silicon-carbon-nitrogen glass (49 at.% Si, 33 at.% C and 18 at.% N, 2.359 g/cc)
functional: r²SCAN+rVV10
remark: a learned potential made the glass
elastic modulus (E): 179 GPa
mean bond distance: 1.894 Å
ΔE_form: -0.0464 eV/atom
mean normal stress (positive in compression): -9.3 GPa

amorphous H40N30B20Si10 at 1.727 g/cm³
functional: r²SCAN+rVV10
remark: a learned potential made the glass
elastic modulus (E): 57.1 GPa
mean bond distance: 1.551 Å
ΔE_form: -0.634 eV/atom
mean normal stress (positive in compression): 1.3 GPa

Si0.34C0.3N0.36:H glass (50 at.% H, 1.943 g/cc)
functional: r²SCAN+rVV10
remark: a learned potential made the glass
elastic modulus (E): 90.7 GPa
mean bond distance: 1.766 Å
ΔE_form: -0.431 eV/atom
mean normal stress (positive in compression): 1.7 GPa

B0.189C0.632N0.179:H glass (5 at.% H, 2.364 g/cc)
functional: r²SCAN+rVV10
remark: a learned potential made the glass
elastic modulus (E): 256 GPa
mean coordination number (MCN): 3.14
mean bond distance: 1.463 Å
ΔE_form: 0.120 eV/atom
mean normal stress (positive in compression): 3.5 GPa

Si0.259C0.397N0.345:H glass (42 at.% H, 2.469 g/cc)
functional: r²SCAN+rVV10
remark: a learned potential made the glass
elastic modulus (E): 184 GPa
mean coordination number (MCN): 3.60
mean bond distance: 1.670 Å
ΔE_form: -0.339 eV/atom
mean normal stress (positive in compression): 13 GPa

amorphous C72B28 at 3.122 g/cm³
functional: r²SCAN+rVV10
remark: a learned potential made the glass
elastic modulus (E): 654 GPa
mean coordination number (MCN): 4.06
mean bond distance: 1.567 Å
ΔE_form: 0.529 eV/atom
mean normal stress (positive in compression): 24 GPa

amorphous Si64B36 at 2.283 g/cm³
functional: r²SCAN+rVV10
remark: a learned potential made the glass
elastic modulus (E): 138 GPa
mean coordination number (MCN): 4.54
mean bond distance: 2.131 Å
ΔE_form: 0.305 eV/atom
mean normal stress (positive in compression): -3.1 GPa

amorphous C70Si19H11 at 2.460 g/cm³
functional: r²SCAN+rVV10
remark: a learned potential made the glass
elastic modulus (E): 226 GPa
mean coordination number (MCN): 3.48
mean bond distance: 1.676 Å
ΔE_form: 0.413 eV/atom
mean normal stress (positive in compression): 3.0 GPa

silicon-boron-carbon-nitrogen glass (22 at.% Si, 54 at.% B, 6 at.% C and 18 at.% N, 2.317 g/cc)
functional: r²SCAN+rVV10
remark: a learned potential made the glass
elastic modulus (E): 207 GPa
mean coordination number (MCN): 4.21
mean bond distance: 1.802 Å
ΔE_form: -0.0758 eV/atom
mean normal stress (positive in compression): -3.4 GPa

Si–C–O–H glass (7 at.% Si, 37 at.% C, 6 at.% O and 50 at.% H, 1.902 g/cc)
functional: r²SCAN+rVV10
remark: a learned potential made the glass
elastic modulus (E): 85.8 GPa
mean bond distance: 1.623 Å
ΔE_form: -0.237 eV/atom
mean normal stress (positive in compression): 6.4 GPa

amorphous H40N27Si25C8 at 2.285 g/cm³
functional: r²SCAN+rVV10
remark: a learned potential made the glass
elastic modulus (E): 127 GPa
mean bond distance: 1.770 Å
ΔE_form: -0.546 eV/atom
mean normal stress (positive in compression): 2.6 GPa

B–C–N glass (61 at.% B, 31 at.% C and 8 at.% N, 1.539 g/cc)
functional: r²SCAN+rVV10
remark: a learned potential made the glass
elastic modulus (E): 126 GPa
mean coordination number (MCN): 3.79
mean bond distance: 1.628 Å
ΔE_form: 0.260 eV/atom
mean normal stress (positive in compression): -3.1 GPa

B0.397C0.207N0.397:H glass (42 at.% H, 2.002 g/cc)
functional: r²SCAN+rVV10
remark: a learned potential made the glass
elastic modulus (E): 134 GPa
mean coordination number (MCN): 3.43
mean bond distance: 1.486 Å
ΔE_form: -0.425 eV/atom
mean normal stress (positive in compression): 9.9 GPa

amorphous C85Si9N6 at 3.176 g/cm³
functional: r²SCAN+rVV10
remark: a learned potential made the glass
elastic modulus (E): 567 GPa
mean coordination number (MCN): 3.65
mean bond distance: 1.575 Å
ΔE_form: 0.520 eV/atom
mean normal stress (positive in compression): 13 GPa

amorphous Sb15Te85
functional: r²SCAN+rVV10
remark: a learned potential made the glass
elastic modulus (E): 19.8 GPa
ΔE_form: 0.0806 eV/atom

Si0.64N0.36:H glass (50 at.% H, 1.859 g/cc)
functional: r²SCAN+rVV10
remark: a learned potential made the glass
elastic modulus (E): 45.0 GPa
mean bond distance: 1.838 Å
ΔE_form: -0.318 eV/atom
mean normal stress (positive in compression): 2.9 GPa

silicon-carbon-nitrogen glass (46 at.% Si, 44 at.% C and 10 at.% N, 2.823 g/cc)
functional: r²SCAN+rVV10
remark: a learned potential made the glass
elastic modulus (E): 284 GPa
mean bond distance: 1.873 Å
ΔE_form: -0.000727 eV/atom
mean normal stress (positive in compression): -6.7 GPa

Si–O–H glass (83 at.% Si, 9 at.% O and 8 at.% H, 2.279 g/cc)
functional: r²SCAN+rVV10
remark: a learned potential made the glass
elastic modulus (E): 106 GPa
mean bond distance: 2.284 Å
ΔE_form: -0.126 eV/atom
mean normal stress (positive in compression): 0.40 GPa

B–C glass (43 at.% B and 57 at.% C, 2.719 g/cc)
functional: r²SCAN+rVV10
remark: a learned potential made the glass
elastic modulus (E): 425 GPa
mean coordination number (MCN): 4.06
mean bond distance: 1.604 Å
ΔE_form: 0.430 eV/atom
mean normal stress (positive in compression): 7.8 GPa

amorphous C36H35B29 at 1.654 g/cm³
functional: r²SCAN+rVV10
remark: a learned potential made the glass
elastic modulus (E): 101 GPa
mean coordination number (MCN): 3.89
mean bond distance: 1.605 Å
ΔE_form: 0.152 eV/atom
mean normal stress (positive in compression): 1.2 GPa

amorphous Ga30Se70
functional: r²SCAN+rVV10
remark: a learned potential made the glass
elastic modulus (E): 25.1 GPa
mean coordination number (MCN): 2.88
mean bond distance: 2.420 Å
ΔE_form: -0.404 eV/atom

Si0.494N0.506:H glass (21 at.% H, 2.855 g/cc)
functional: r²SCAN+rVV10
remark: a learned potential made the glass
elastic modulus (E): 204 GPa
mean bond distance: 1.778 Å
ΔE_form: -0.699 eV/atom
mean normal stress (positive in compression): 5.3 GPa

amorphous C68H26Si6 at 2.224 g/cm³
functional: r²SCAN+rVV10
remark: a learned potential made the glass
elastic modulus (E): 206 GPa
mean coordination number (MCN): 3.38
mean bond distance: 1.542 Å
ΔE_form: 0.310 eV/atom
mean normal stress (positive in compression): 5.7 GPa

amorphous C95B5 at 2.472 g/cm³
functional: r²SCAN+rVV10
remark: a learned potential made the glass
elastic modulus (E): 353 GPa
mean coordination number (MCN): 3.20
mean bond distance: 1.467 Å
ΔE_form: 0.589 eV/atom
mean normal stress (positive in compression): 0.15 GPa

B0.538C0.462:H glass (35 at.% H, 1.384 g/cc)
functional: r²SCAN+rVV10
remark: a learned potential made the glass
elastic modulus (E): 64.0 GPa
mean coordination number (MCN): 4.17
mean bond distance: 1.650 Å
ΔE_form: 0.119 eV/atom
mean normal stress (positive in compression): -0.67 GPa

silicon-nitrogen glass (69 at.% Si and 31 at.% N, 2.252 g/cc)
functional: r²SCAN+rVV10
remark: a learned potential made the glass
elastic modulus (E): 126 GPa
mean coordination number (MCN): 3.59
mean bond distance: 2.075 Å
ΔE_form: -0.354 eV/atom
mean normal stress (positive in compression): -5.2 GPa

amorphous C61B24N15 at 3.048 g/cm³
functional: r²SCAN+rVV10
remark: a learned potential made the glass
elastic modulus (E): 598 GPa
mean coordination number (MCN): 3.73
mean bond distance: 1.535 Å
ΔE_form: 0.228 eV/atom
mean normal stress (positive in compression): 14 GPa

amorphous C50H31Si13N6 at 2.228 g/cm³
functional: r²SCAN+rVV10
remark: a learned potential made the glass
elastic modulus (E): 161 GPa
mean coordination number (MCN): 3.48
mean bond distance: 1.631 Å
ΔE_form: 0.0936 eV/atom
mean normal stress (positive in compression): 5.9 GPa

silicon-nitrogen glass (65 at.% Si and 35 at.% N, 2.804 g/cc)
functional: r²SCAN+rVV10
remark: a learned potential made the glass
elastic modulus (E): 184 GPa
mean coordination number (MCN): 3.67
mean bond distance: 2.004 Å
ΔE_form: -0.479 eV/atom
mean normal stress (positive in compression): 2.1 GPa

amorphous N55Si30B15 at 2.854 g/cm³
functional: r²SCAN+rVV10
remark: a learned potential made the glass
elastic modulus (E): 256 GPa
mean bond distance: 1.678 Å
ΔE_form: -1.05 eV/atom
mean normal stress (positive in compression): -3.8 GPa

B–C glass (15 at.% B and 85 at.% C, 3.440 g/cc)
functional: r²SCAN+rVV10
remark: a learned potential made the glass
elastic modulus (E): 881 GPa
mean coordination number (MCN): 4.03
mean bond distance: 1.535 Å
ΔE_form: 0.600 eV/atom
mean normal stress (positive in compression): 39 GPa

silicon-boron-carbon-nitrogen glass (5 at.% Si, 18 at.% B, 59 at.% C and 18 at.% N, 2.186 g/cc)
functional: r²SCAN+rVV10
remark: a learned potential made the glass
elastic modulus (E): 204 GPa
mean coordination number (MCN): 3.10
mean bond distance: 1.511 Å
ΔE_form: 0.124 eV/atom
mean normal stress (positive in compression): -2.6 GPa